DFT results

Calculations on MnAlSi (Fdd2) with Meep, on r2SCAN+rVV10 with the gap of HSE06 yield a 365 nm transmittance as a wire-grid polarizer of 58 %.

Calculations on intermetallic TiWRe2 (Fm-3m) (gap: HSE06, wavelength: 365, period: 100, width: 30, height: 150) with an index that was given by hand (remark: with an index that was given by hand) yield a 365 nm transmittance as a wire-grid polarizer of 58 %, a refractive index n of the film at 365 nm of 4.02 and a film extinction coefficient at 365 nm of 2.45.